Computed values

Formula  Functional  Shortest bond from adsorbate Ta to surface N [Å]  Shortest bond from adsorbate Ta to surface Ta [Å]  Shortest bond from adsorbate O to surface Ta [Å]  Shortest bond from adsorbate N to surface Ta [Å]  Longest Ta-O bond length within the adsorbate [Å]  Longest C-O bond length within the adsorbate [Å]
adsorbed Ta(CH$_3$OH)(CH$_3$O)$_2$(NH) on ε-TaN(10-11) (N termination)  rev-vdW-DF2  2.18  2.85  2.15  2.15  2.15  1.45